First-principles data

When Sc3TiCo2 intermetallic (space group Cmcm, orthorhombic) is calculated with r2SCAN, the avg. Bader charge (Sc) is 1.22 e, the avg. Bader charge (Ti) is 0.73 e and the avg. Bader charge (Co) is -2.19 e.

We ran r2SCAN on strontium silver gallium germanide (Sr2AgGa4Ge3) (space group P-4m2, tetragonal) and found that its avg. Bader charge (Sr) is 1.41 e, its avg. Bader charge (Ag) is -0.61 e, its avg. Bader charge (Ga) is -0.03 e and its avg. Bader charge (Ge) is -0.69 e.

When manganese boride (Mn4B3) (space group Pnma, orthorhombic) is calculated with r2SCAN, the avg. Bader charge (Mn) is 0.59 e and the avg. Bader charge (B) is -0.79 e.

When hafnium gold silicide (Hf3Au4Si2) (space group P-62m, hexagonal) is calculated with r2SCAN, the avg. Bader charge (Hf) is 1.74 e, the avg. Bader charge (Au) is -1.10 e and the avg. Bader charge (Si) is -0.40 e.

We ran r2SCAN+U+rVV10 on iron palladium bromide (FePdBr7) (space group Pc, monoclinic) and found that its avg. Bader charge (Fe) is 1.40 e, its avg. Bader charge (Pd) is 0.67 e and its avg. Bader charge (Br) is -0.30 e.

When C11H16Cl2N2OPdS (space group P-1, triclinic) is calculated with r2SCAN+rVV10, the avg. Bader charge (Cl) is -0.57 e.

When lanthanum copper fluoride (LaCuF5) (space group C2/c, monoclinic) is calculated with r2SCAN+U, the avg. Bader charge (La) is 2.39 e, the avg. Bader charge (Cu) is 1.47 e and the avg. Bader charge (F) is -0.77 e.

We ran r2SCAN+rVV10 on SeIBr (space group Cm) and found that its avg. Bader charge (Se) is 0.18 e, its avg. Bader charge (I) is 0.12 e and its avg. Bader charge (Br) is -0.30 e.

We ran r2SCAN+U on Sr3La2Co4FeO15 (space group P1, triclinic) and found that its avg. Bader charge (Sr) is 1.63 e, its avg. Bader charge (La) is 2.18 e, its avg. Bader charge (Co) is 1.70 e, its avg. Bader charge (Fe) is 1.94 e and its avg. Bader charge (O) is -1.20 e.

We ran r2SCAN on Ca2Ni4SbAs3 (space group P-4m2, tetragonal) and found that its avg. Bader charge (Ca) is 1.41 e, its avg. Bader charge (Ni) is -0.19 e, its avg. Bader charge (Sb) is -0.02 e and its avg. Bader charge (As) is -0.68 e.

When Sc8AsTe4Se3 (space group R-3m, rhombohedral) is calculated with r2SCAN, the avg. Bader charge (Sc) is 1.56 e, the avg. Bader charge (As) is -2.04 e, the avg. Bader charge (Te) is -1.36 e and the avg. Bader charge (Se) is -1.66 e.

We ran r2SCAN+U on cesium copper ruthenium oxide (CsCuRu2O8) (space group R-3, rhombohedral) and found that its avg. Bader charge (Cs) is 0.92 e, its avg. Bader charge (Cu) is 1.19 e, its avg. Bader charge (Ru) is 2.20 e and its avg. Bader charge (O) is -0.81 e.

When C8H5NO3 (space group P2_1/c, monoclinic) is calculated with r2SCAN+rVV10, the avg. Bader charge (C) is 0.37 e, the avg. Bader charge (H) is 0.13 e, the avg. Bader charge (O) is -1.03 e and the avg. Bader charge (N) is -0.54 e.

When WFe2Ir intermetallic (space group P4/mmm, tetragonal) is calculated with r2SCAN, the avg. Bader charge (W) is 0.68 e, the avg. Bader charge (Fe) is 0.25 e and the avg. Bader charge (Ir) is -1.19 e.

We ran r2SCAN+rVV10 on ZrP2S8 (space group P-4n2, tetragonal) and found that its avg. Bader charge (Zr) is 2.09 e, its avg. Bader charge (P) is 1.62 e and its avg. Bader charge (S) is -0.67 e.

When Ca3Pd2In9 intermetallic (space group Immm, orthorhombic) is calculated with r2SCAN, the avg. Bader charge (Ca) is 1.37 e, the avg. Bader charge (Pd) is -0.81 e and the avg. Bader charge (In) is -0.28 e.

When C24H22Mn3N28 (space group C2, monoclinic) is calculated with r2SCAN+rVV10, the avg. Bader charge (Mn) is 1.53 e, the avg. Bader charge (C) is 0.33 e, the avg. Bader charge (N) is -0.58 e and the avg. Bader charge (H) is 0.17 e.

We ran r2SCAN+rVV10 on potassium copper tantalum selenide (KCu2TaSe4) (space group Ama2, orthorhombic) and found that its avg. Bader charge (K) is 0.86 e, its avg. Bader charge (Cu) is 0.33 e, its avg. Bader charge (Ta) is 1.71 e and its avg. Bader charge (Se) is -0.81 e.

When Y3InO (space group C2/c) is calculated with r2SCAN, the avg. Bader charge (Y) is 1.23 e, the avg. Bader charge (In) is -2.15 e and the avg. Bader charge (O) is -1.54 e.

When Ba4MgAg3 intermetallic (space group Pmm2, orthorhombic) is calculated with r2SCAN, the avg. Bader charge (Ba) is 1.04 e, the avg. Bader charge (Mg) is -0.14 e and the avg. Bader charge (Ag) is -1.34 e.

We ran r2SCAN on V4SiC2P (space group P-6m2, hexagonal) and found that its avg. Bader charge (V) is 1.32 e, its avg. Bader charge (Si) is -0.77 e, its avg. Bader charge (C) is -1.72 e and its avg. Bader charge (P) is -1.06 e.

We ran r2SCAN+rVV10 on C10H6Cl2N2S2 (space group P-1) and found that its avg. Bader charge (C) is 0.19 e, its avg. Bader charge (H) is 0.11 e, its avg. Bader charge (N) is -1.27 e, its avg. Bader charge (S) is 0.25 e and its avg. Bader charge (Cl) is -0.29 e.

When scandium chromium aluminum carbide (Sc4Cr2Al3C3) (space group C2/c, monoclinic) is calculated with r2SCAN, the avg. Bader charge (Sc) is 1.55 e, the avg. Bader charge (Cr) is 0.81 e, the avg. Bader charge (Al) is -0.75 e and the avg. Bader charge (C) is -1.86 e.

We ran r2SCAN on calcium europium molybdenum oxide (CaEu2MoO6) (space group P2_1/c, monoclinic) and found that its avg. Bader charge (Ca) is 1.55 e, its avg. Bader charge (Eu) is 1.78 e, its avg. Bader charge (Mo) is 2.67 e and its avg. Bader charge (O) is -1.30 e.